Simulation summary

At the DFT (r2SCAN) level, FrRb2TaTe4 in No. 111 (67% unlike-species pairs, P222 ordering) shows an electron effective mass of 0.83 m_e.
According to rSCAN, InGaWO6 in No. 163 has an electron effective mass of 1.45 m_e.
At the DFT (r2SCAN) level, Na3SeO4F in No. 140 shows an electron effective mass of 0.62 m_e.
At the DFT (PBEsol) level, MgBe2Zn2S5 in R3m (-2% biaxial strain in the (10-10) plane) shows an electron effective mass of 0.43 m_e.